Simulation summary

Q: What does RPBE ΔSCF on r2SCAN+rVV10 geometries give for a surface Ti atom (bonded to 5 N, and to Cl of the adsorbate; level with the adsorbate-free surface's top heavy atom; one of 5 alike) beside the adsorbed product of the step MoCl5 → MoCl4* + Cl* on bare, unpassivated (100) TiN (at a coverage of 0.86/nm²) (remark: its lab check passed, but had no case like this; the product may have lower forms)?
A: The Ti 2p3/2 CLS relative to the substrate component is 0.04 eV.

Q: What does r2SCAN ΔSCF on r2SCAN+rVV10 geometries give for a surface Ti atom (bonded to 8 Si, and to C of the adsorbate; 0.1 Å below the adsorbate-free surface's top heavy atom) beside reacted GaMe3 (split into C2H6Ga (on Si and Ti) and CH3 (on Si and Ti)) on TiSi2(001) (Strukturbericht C54, clean surface) (at a coverage of 0.64/nm²) (remark: its lab check passed, but had no case like this; the thin slab distorts; the surface is metastable, as it has a lower form; other products may be lower)?
A: The Ti 2p3/2 CLS relative to the substrate component is 0.33 eV, the Ti 2p3/2 BE shift from the substrate line (initial-state part only) is 0.62 eV and the final-state component of the Ti 2p3/2 CLS (referenced to the substrate line) is -0.29 eV.